First-principles data

## titanium disilicide (No. 70), Sn impurity, rich limits from the elemental reference phases or the onset of spontaneous vacancy formation, neglecting secondary compound phases
RPBE on r²SCAN geometries results
remark: the same calculation in r2SCAN missed its lab check
equilibrium activation energy for diffusion by the Si vacancy mechanism, relative to its most stable site (Ti-rich limit): 2.03 eV
equilibrium Ea for Si-vacancy-assisted diffusion from the ground-state site, Si-rich: 2.80 eV

## TaSi2 (P6222), dissolved Au, rich limits set by the pure elements or spontaneous vacancies, ignoring other compounds
RPBE on r²SCAN geometries results
remark: the same calculation in r2SCAN missed its lab check
equilibrium activation energy for diffusion by the Si vacancy mechanism, relative to its most stable site (Ta-rich limit): 1.92 eV
equilibrium Ea for Si-vacancy-assisted diffusion from the ground-state site, Si-rich: 2.58 eV

## nickel monosilicide (No. 62), Al impurity, rich limits from the elemental reference phases or the onset of spontaneous vacancy formation, neglecting secondary compound phases
PBEsol on r²SCAN geometries results
remark: the same calculation in r2SCAN missed its lab check; this route is in doubt
equilibrium activation energy for diffusion by the Si vacancy mechanism, relative to its most stable site (Ni-rich limit): 2.39 eV
equilibrium Ea for Si-vacancy-assisted diffusion from the ground-state site, Si-rich: 3.57 eV